DFT results

crystal	space group	method	remark	result
tetragonal ordered LaPt2Sb0.5As1.5	P-4m2	r2SCAN meta-GGA	-	E_f -0.97 eV atom⁻¹
orthorhombic Ba2MgSb2	Cmc21	r2SCAN+rVV10 shifted to the HSE06 gap	-	refractive index n_a at 589 nm 4.00; RI at 589 nm (along b) 3.78; real part of the refractive index for E ∥ c at 589 nm 3.94
orthorhombic Fe6PdPt5	Immm	r2SCAN meta-GGA	-	computed band gap 0.00 eV
monoclinic Sc2Pd3Ga2	C2/m	r2SCAN meta-GGA	-	occupation n_3d per Sc atom 1.7; DOS-weighted average of E − E_F over occupied Sc 3d states -2.28 eV; occupation n_4d per Pd atom 9.3; DOS-weighted average of E − E_F over occupied Pd 4d states -3.59 eV; occupation n_4s per Ga atom 1.1; DOS-weighted average of E − E_F over occupied Ga 4s states -6.97 eV
orthorhombic Y5Ni6In11	Cmmm	r2SCAN meta-GGA	-	closest Ni–Ni contact distance 2.42 Å; minimum nickel–indium bond distance d_min 2.55 Å; minimum yttrium–nickel bond distance d_min 2.81 Å
tetragonal RhPdPt2	P4/mmm	r2SCAN meta-GGA	-	reflectance (λ = 450 nm) 72 %; reflectance (λ = 550 nm) 76 %; reflectance (λ = 633 nm) 76 %; reflectance (λ = 650 nm) 76 %
hexagonal Ba2InAlO5	P63/mmc	r2SCAN meta-GGA	-	m* of holes parallel to the (001) plane 2.4 m_0
Hf2ZrTiN	P4/mmm	r2SCAN meta-GGA	-	occupation n_2p per N atom 4.1; DOS-weighted average of E − E_F over occupied N 2p states -4.92 eV
monoclinic Ba2TiTe4	P21/m	r2SCAN+rVV10	-	energy above hull (E_hull) 36 meV atom⁻¹; atomisation energy per atom 4.30 eV atom⁻¹; theoretical density 5.25 g cm⁻³; heat of formation with spin-orbit effects included -1.521 eV atom⁻¹
tetragonal ordered Na1.5Li0.5Te	P-4m2	r2SCAN+rVV10	-	m* of holes parallel to the (001) plane 1.5 m_0; hole effective mass along c 1.6 m_0
rhombohedral TlBa3RhO6	R-3c	r2SCAN meta-GGA	-	average electron effective mass 0.62 m_0
triclinic CuAu2PS4	P1	r2SCAN meta-GGA	-	E_f -0.18 eV atom⁻¹
cubic NbV4Sn	F-43m	r2SCAN meta-GGA	-	magnetic moment 0.18 μB/atom
tetragonal Ca2AgAl7	P-4m2	r2SCAN meta-GGA	-	reflectance (λ = 450 nm) 66 %; reflectance (λ = 550 nm) 61 %; reflectance (λ = 633 nm) 58 %; reflectance (λ = 650 nm) 58 %
NiPtZn3Sn2	P63/mmc	r2SCAN meta-GGA	-	reflectance (λ = 450 nm) 56 %; reflectance (λ = 550 nm) 55 %; reflectance (λ = 633 nm) 53 %; reflectance (λ = 650 nm) 53 %
tetragonal Nb5Mn	P4/mmm	r2SCAN meta-GGA	-	saturation magnetization 0.14 T; degree of spin polarisation at the Fermi energy -21 %
monoclinic RbSc2Cl6	C2/m	r2SCAN+rVV10	-	effective electron mass along a* 2.4 m_0; electron m* (∥ b) 15 m_0; electron m* (∥ c) 35 m_0
Y4MgZn	P4/mmm	r2SCAN meta-GGA	-	occupation n_4d per Y atom 2.3; DOS-weighted average of E − E_F over occupied Y 4d states -1.07 eV; occupation n_3d per Zn atom 9.9; DOS-weighted average of E − E_F over occupied Zn 3d states -7.18 eV
rhombohedral MnCo3Sb12	R-3	r2SCAN meta-GGA	-	ρ × λ (worst axis) 93.5 ×10⁻¹⁶ Ω m²; current spin polarization -99 %
monoclinic Li2Mn(SO4)2·2H2O	P21/c	r2SCAN+U+rVV10	-	occupation n_2p per O atom 5.0; band center ε_2p − E_VBM of occupied O states -4.23 eV
trigonal RbMnNpBr6	P-31c	r2SCAN+U	-	V_zz at the Rb nucleus -1.26 ×10²¹ V/m²; EFG asymmetry (Rb) 0.00; magnitude of C_Q(Rb) 4.08 MHz; maximum rubidium nuclear quadrupole resonance (NQR) frequency 2.04 MHz; V_zz at the Mn nucleus -0.28 ×10²¹ V/m²; EFG asymmetry (Mn) 0.00
cubic TiFeSb	F-43m	r2SCAN meta-GGA	-	D(E_F) 0.40 per eV per atom
cubic ScMgPdAu	F-43m	r2SCAN meta-GGA	metallic, and in good metals electrons carry most of the heat	ratio of bulk modulus to shear modulus 3.01; P-wave velocity V_P 4.24 km s⁻¹; shear wave velocity 2.03 km s⁻¹; average acoustic velocity 2.29 km s⁻¹; Debye temperature 262 K; minimal lattice thermal conductivity (k_min) 0.68 W m⁻¹ K⁻¹
orthorhombic YMoSi	Pnma	r2SCAN meta-GGA	-	V_zz at the Y nucleus 2.23 ×10²¹ V/m²; EFG asymmetry (Y) 0.37; V_zz at the Mo nucleus 6.34 ×10²¹ V/m²; EFG asymmetry (Mo) 0.77; magnitude of C_Q(Mo) 3.37 MHz; maximum molybdenum nuclear quadrupole resonance (NQR) frequency 0.927 MHz